DFT results

When PbTi2SnO6 (Fm-3m) is calculated with PBEsol, the K0 is 190 GPa.
We ran MACE-MPA-0 (machine-learned potential) on triclinic Ag2BeSnTe4 (#1) and found that its K0 is 39 GPa.
We ran r2SCAN on rhombohedral Ir2MgSc4 (#166) and found that its K0 is 107 GPa.
We ran SevenNet-0 (machine-learned potential) on Sm2ZnSi (P4/mmm) and found that its K0 is 61 GPa.
We ran PBEsol on SrFe2O4 (Imma) and found that its K0 is 127 GPa.
When LaAuSi (P63mc) is calculated with PBEsol, the K0 is 95 GPa.
When La2Ir3CuAl4 (P-4m2) is calculated with PET-OMat-S (machine-learned potential), the K0 is 113 GPa.
We ran PET-OMAD-S (machine-learned potential) on cubic Cu4InZr (#216) and found that its K0 is 128 GPa.